Calculated properties

crystal	space group	case	method	remark	result
LaCoNi	P-6m2	neutral Ni antisite on the Co site (NiCo), 24-atom cell	r2SCAN meta-GGA	doubtful: the average over energy may be far from the value at the Fermi level itself, and can even change the other way	electronic density of states near the Fermi level (within about 0.4 eV) 0.916 states/eV per atom
TiMoSi3C5	P3m1	Nb incorporated on the Ti sublattice (NbTi), 1 in 4	HSE12s	-	electronic density of states near the Fermi level (within about 0.4 eV) 0.252 states/eV per atom
Ga8Al3	C2/m	-	DFT-LDA	-	electronic density of states near the Fermi level (within about 0.4 eV) 0.370 states/eV per atom
Mn3AuN	Pm-3m	neutral B interstitial defect (B_i), 35-atom cell	r2SCAN meta-GGA	not the ground state	electronic density of states near the Fermi level (within about 0.4 eV) 0.280 states/eV per atom; spin polarisation in the vicinity of the Fermi level -25.35 %; net spin magnetic moment per cell 74.75 μB; highest spin magnetic moment among all atomic sites 3.495 μB
L1₂-ordered Pt3Ag	-	-	BLYP	-	electronic density of states near the Fermi level (within about 0.4 eV) 0.870 states/eV per atom
Fe3GaSi2	P6/mmm	-	DFT-LDA	-	electronic density of states near the Fermi level (within about 0.4 eV) 0.666 states/eV per atom; spin polarisation in the vicinity of the Fermi level -50.39 %; highest spin magnetic moment among all atomic sites 1.382 μB
Au6Ag2Zn3	C2/m	-	r2SCAN meta-GGA	-	electronic density of states near the Fermi level (within about 0.4 eV) 0.241 states/eV per atom
Y4SiSb2	I-42d	Lu substituting for Y, 1 in 16	GGA-PBEsol	-	electronic density of states near the Fermi level (within about 0.4 eV) 0.775 states/eV per atom
La2Ni3IrSn4	C222	Ga incorporated on the Sn sublattice (GaSn) (site 2 of 3), 1 in 12	BEEF-vdW	-	electronic density of states near the Fermi level (within about 0.4 eV) 0.669 states/eV per atom
Ca3Ir2B	C2/c	neutral Ca-site vacancy (VCa) (3-fold site), 24-atom cell	r2SCAN meta-GGA	-	electronic density of states near the Fermi level (within about 0.4 eV) 0.391 states/eV per atom
LaAu10Ag2	P-1	Pb incorporated on the Ag sublattice (PbAg), 1 in 4	WC	-	electronic density of states near the Fermi level (within about 0.4 eV) 0.344 states/eV per atom
Hf3C2Sb	P63/mmc	neutral Sb-on-Hf antisite (3-fold site), 48-atom cell	GGA-PBEsol	-	electronic density of states near the Fermi level (within about 0.4 eV) 0.334 states/eV per atom